- hexagonal Ba3Te2O9 [#194], at 600 kelvin: DFT (r2SCAN) median mean free path of heat-carrying phonons 4.2 nm, median v_g (heat carriers) 2.2 km s⁻¹, median τ of heat-carrying phonons 2.2 ps
- orthorhombic BaVO3Cl [#62], at 600 kelvin: DFT (r2SCAN) median mean free path of heat-carrying phonons 1.9 nm, median v_g (heat carriers) 2.7 km s⁻¹, median τ of heat-carrying phonons 0.71 ps
- trigonal ordered PtSe1.5S0.5 [#164], at 300 kelvin: r2SCAN+rVV10 median mean free path of heat-carrying phonons 120 nm, median v_g (heat carriers) 2.4 km s⁻¹, median τ of heat-carrying phonons 40 ps
- MgMnSnO4 [Imma], at 600 K: r2SCAN+U median mean free path of heat-carrying phonons 56 nm, median v_g (heat carriers) 3.6 km s⁻¹, median τ of heat-carrying phonons 15 ps
- Sr3Cu2O5 [Immm], at 300 K: DFT (r2SCAN) median mean free path of heat-carrying phonons 28 nm, median v_g (heat carriers) 3.2 km s⁻¹, median τ of heat-carrying phonons 7.9 ps
- trigonal Ca3Bi2 [#164], at 600 kelvin: r2SCAN+rVV10 median mean free path of heat-carrying phonons 15 nm, median v_g (heat carriers) 2.0 km s⁻¹, median τ of heat-carrying phonons 6.1 ps
- tetragonal SrTiN2 [#129], at 300 kelvin: DFT (r2SCAN) median mean free path of heat-carrying phonons 28 nm, median v_g (heat carriers) 3.3 km s⁻¹, median τ of heat-carrying phonons 9.8 ps
- Ba3Al10GeO20 [C2/m], at 300 K: DFT (r2SCAN) median mean free path of heat-carrying phonons 65 nm, median v_g (heat carriers) 3.2 km s⁻¹, median τ of heat-carrying phonons 18 ps
- tetragonal LiLuF4 [#88], at 300 kelvin: DFT (r2SCAN) median mean free path of heat-carrying phonons 42 nm, median v_g (heat carriers) 2.3 km s⁻¹, median τ of heat-carrying phonons 17 ps
- Na4Al3Ge3O12Br sodalite, at 300 kelvin: DFT (r2SCAN) median mean free path of heat-carrying phonons 100 nm, median v_g (heat carriers) 2.5 km s⁻¹, median τ of heat-carrying phonons 33 ps
- orthorhombic CaTm2S4 [#62], at 600 kelvin: DFT (r2SCAN) median mean free path of heat-carrying phonons 22 nm, median v_g (heat carriers) 2.3 km s⁻¹, median τ of heat-carrying phonons 8.0 ps
- orthorhombic Al2TiBr8 [#58], at 300 kelvin: r2SCAN+U+rVV10 median mean free path of heat-carrying phonons 8.5 nm, median v_g (heat carriers) 1.3 km s⁻¹, median τ of heat-carrying phonons 5.5 ps
- AgRhGeS4 [Imma], at 300 K: DFT (r2SCAN) median mean free path of heat-carrying phonons 75 nm, median v_g (heat carriers) 2.5 km s⁻¹, median τ of heat-carrying phonons 27 ps
- monoclinic Hf2TiNi2Pd2As4 [#6], at 300 kelvin: DFT (r2SCAN) median mean free path of heat-carrying phonons 61 nm, median v_g (heat carriers) 2.4 km s⁻¹, median τ of heat-carrying phonons 20 ps
- skutterudite CoAs3 [#204], at 300 kelvin: DFT (r2SCAN) median mean free path of heat-carrying phonons 170 nm, median v_g (heat carriers) 3.2 km s⁻¹, median τ of heat-carrying phonons 45 ps
- orthorhombic BaLa2S4 [#62], at 600 kelvin: r2SCAN+rVV10 median mean free path of heat-carrying phonons 11 nm, median v_g (heat carriers) 2.2 km s⁻¹, median τ of heat-carrying phonons 5.1 ps
- cubic Cr4GeS8 [#216], at 600 kelvin: DFT (r2SCAN) median mean free path of heat-carrying phonons 60 nm, median v_g (heat carriers) 3.1 km s⁻¹, median τ of heat-carrying phonons 17 ps
- cubic MgFe2O4 [#227], at 600 kelvin: r2SCAN+U median mean free path of heat-carrying phonons 59 nm, median v_g (heat carriers) 4.2 km s⁻¹, median τ of heat-carrying phonons 14 ps
- monoclinic PbO2 [#12], at 600 kelvin: DFT (r2SCAN) median mean free path of heat-carrying phonons 18 nm, median v_g (heat carriers) 2.1 km s⁻¹, median τ of heat-carrying phonons 7.7 ps
- triclinic BiCoO(AsO4) [#2], at 300 kelvin: r2SCAN+U median mean free path of heat-carrying phonons 41 nm, median v_g (heat carriers) 2.2 km s⁻¹, median τ of heat-carrying phonons 15 ps
- tetragonal RbKNa2S2 [#99], at 300 kelvin: r2SCAN+rVV10 median mean free path of heat-carrying phonons 14 nm, median v_g (heat carriers) 2.1 km s⁻¹, median τ of heat-carrying phonons 5.8 ps
- CsVBr3 [P63/mmc], at 300 K: r2SCAN+U+rVV10 median mean free path of heat-carrying phonons 6.0 nm, median v_g (heat carriers) 1.5 km s⁻¹, median τ of heat-carrying phonons 3.5 ps
- monoclinic AgZnGaS3 [#8], at 300 kelvin: DFT (r2SCAN) median mean free path of heat-carrying phonons 94 nm, median v_g (heat carriers) 2.2 km s⁻¹, median τ of heat-carrying phonons 39 ps
- orthorhombic Ca2SiSe4 [#40], at 300 kelvin: r2SCAN+rVV10 median mean free path of heat-carrying phonons 1.7 nm, median v_g (heat carriers) 1.5 km s⁻¹, median τ of heat-carrying phonons 1.4 ps